Computed values

Within HSE06 hybrid DFT, AgAlO2(110) (No. 122) (10.5 Å thick) is found to have an EA of 4.28 eV.
MgLaPdAg(11-20) (No. 160) (9.3 Å thick) was studied in DFT (PBEsol), where its near-Fermi-level density of states (DOS, window half-width ≈ 0.2 eV) equals 0.615 states/eV per atom.
Within DFT-LDA, CuAg2InTiSe4 (No. 111) (remark: doubtful) is found to have a hole effective mass (harmonic mean over directions) of 1.234 m₀.
Within HSE06 hybrid DFT, a P atom occupying a N lattice site in La3NTe3 (No. 12) (on 1 of 4 sublattice sites) is found to have a calculated width of the largest electronic gap close to E_F of 1.622 eV and a calculated HOMO-LUMO gap of 1.622 eV.
Within r2SCAN+D3(BJ), Ba3MgGe2(100) (No. 72) (11.5 Å thick) is found to have a work function of 2.71 eV.
Within DFT (PBEsol), BaPdAlSi2 (No. 119) is found to have a second-order elastic constant C33 of 143.1 GPa, a second-order elastic constant C44 of 61.54 GPa, a Voigt-Reuss-Hill Poisson ratio ν_VRH of 0.257, a polycrystalline longitudinal sound velocity of 5.290 km s⁻¹, a transverse wave speed c_T in a polycrystalline solid of 3.026 km s⁻¹ and a Debye characteristic temperature from elastic data of 371.9 K.
Hf substituting for Zr (14-fold site) in Zr6Ru5Pd (C2/m) (1 in 12) was studied in r2SCAN-L, where its near-Fermi-level density of states (DOS, window half-width ≈ 0.4 eV) equals 0.576 states/eV per atom.
Within DFT (PBEsol), a neutral vacancy on the P sublattice in CaPt3P (No. 107) (vs. pure elements, 25 atoms/cell) is found to have an E_form of 2.85 eV.
Within MACE-MPA-0 (machine-learned potential), the neutral Ga self-interstitial in In4Ga4P3As5 (No. 156) (vs. pure elements, 48 atoms/cell) is found to have an E_form of 1.49 eV.
Within SevenNet-0 (machine-learned potential), Al2SnTe (I-42d) is found to have a K_0 of 40 GPa.
A neutral vacancy on the Zn sublattice in Hf2CuZn6 (No. 164) (27-atom host supercell) was studied in r2SCAN meta-GGA, where its average outward displacement of the defect's nearest neighbors equals -0.271 Å and its largest host-atom relaxation distance equals 2.147 Å.
Within HSE06+D3(BJ), a free-standing 2D crystal of kermesite (Sb2OS2) (2 ML) is found to have a calculated band gap of 2.38 eV.
V4W(11-20) (No. 166) (8.5 Å thick) was studied in PET-OMat-S (machine-learned potential), where its specific surface energy equals 2.52 J/m^2.
Within r2SCAN meta-GGA, a Li atom occupying a Pd lattice site (4-fold site) in La2Pd3CuAl4 (No. 115) (on 1 of 12 sublattice sites) is found to have a substitution energy E_sub of 1.74 eV.
Within HSE06 hybrid DFT, Zn5CdS5Se (P2) is found to have a Debye characteristic temperature from elastic data of 314.3 K.
Within HSE06 hybrid DFT, Ni3Ga2Al(10-10) (No. 164) (10.5 Å thick) (remark: doubtful: it includes the strain energy of another functional's geometry) is found to have a specific surface energy of 1.74 J/m^2.
BaCa2MgSi2O8 (No. 147) was studied in DFT (PBEsol), where its E_form equals -3.11 eV per atom.
WRh3 (No. 194) was studied in DFT (PBEsol), where its near-Fermi-level density of states (DOS, window half-width ≈ 0.4 eV) equals 0.688 states/eV per atom.
Te substituting for I (site 1 of 2) in KScTl2I6 (R3) (1 in 18) was studied in WC (remark: doubtful: it includes the strain energy of another functional's geometry), where its substitution energy E_sub equals 2.12 eV.
Zr2MnRh (P4/mmm) was studied in r2SCAN meta-GGA (remark: doubtful), where its near-Fermi-level density of states (DOS, window half-width ≈ 0.2 eV) equals 0.227 states/eV per atom.
Within DFT-LDA, Ca2ZnN2(100) (No. 139) (3.6 Å thick) is found to have a VBM depth below vacuum of 2.00 eV.
Within MACE-MPA-0 (machine-learned potential), a Mn atom occupying a Sc lattice site in YSc2Pt9 (No. 123) (on 1 of 4 sublattice sites) is found to have a substitution energy E_sub of 2.89 eV.
The (100) surface of Pt4Pd3 (Immm) (5.5 Å film) was studied in BEEF-vdW, where its work function equals 5.48 eV.
Within HSE06 hybrid DFT, an Al atom occupying a Ge lattice site (site 2 of 2) in Pd2Ge (No. 157) (on 1 of 9 sublattice sites) is found to have a near-Fermi-level density of states (DOS, window half-width ≈ 0.4 eV) of 0.207 states/eV per atom.